Simulation summary

formula & symmetry & system & method & remark & result \\
\hline
TiCu8 & I4/mmm & - & PBEsol & - & lowest optical phonon at the zone centre (negative if imaginary) 139.2 cm⁻¹ \\
Ba2Pd3AgSb4 & P-4m2 & neutral Pd vacancy (4-fold site), 30-atom cell, from the pure elements & optB88-vdW & doubtful: it includes the strain energy of another functional's geometry & formation energy 1.11 eV \\